Calculated properties

compound  space group  functional  r2SCAN gap with the coupling [eV]
CaAl2Se4  P4/nbm  r2SCAN + SOC  3.03
triclinic C9H14O3  P-1, no. 2  r2SCAN + SOC  3.75